{"compound": "Ca5Ti4O13", "space_group": "Cmc2_1, no. 36", "method": "DFT (LDA)", "remark": "the same calculation in r2SCAN+rVV10 missed its lab check; functionals disagree over twofold along one direction; the cell is polar, so this may be a frozen ferroelectric's response", "static relative permittivity (at 0 K)": 99}